DFT results

Q: What does LDA on r2SCAN+rVV10 geometries give for a free-standing (101) film of 6 cation layers cut from tetragonal (P42/nmc) Hf0.5Zr0.5O2 (indexed on a 3.6 × 3.6 × 5.2 Å cell, Hf and Zr in alternate planes, bare, doped with 2 Nd for Hf and 1 O vacancy per 45 Å² cell, dopants in the second cation layer) (remark: the same calculation in r2SCAN+rVV10 missed its lab check; the doped film is only metastable; includes the doped film's leaving its phase with the dopants in the middle)?
A: The segregation energy from the film's middle (negative if favorable) is -0.229 eV per Nd.

Q: What does r2SCAN+rVV10 give for a freestanding (001)-oriented ZrO2 thin film 6 cation layers thick, cut from the ferroelectric orthorhombic Pca2_1 phase (polar along c, 1×2 in-plane supercell, 2 ion pairs adsorbed (OH⁻ on the positive side, H⁺ on the negative side), 2 substitutional neodymium on zirconium sites and 1 oxygen vacancy per 53 Å² supercell, dopants in the cation plane nearest the negative polar surface) (remark: this method missed its lab check; includes a rearrangement of a face with the dopants in the middle)?
A: The segregation energy from the film's middle (negative if favorable) is -0.546 eV per Nd.